Simulation summary

NbHf4C5 in #12, Zr_Hf center (site 1 of 2), on 1 of 12 sublattice sites / OFR2 / average DOS within approximately ±0.4 eV of the Fermi level 0.212 states/eV per atom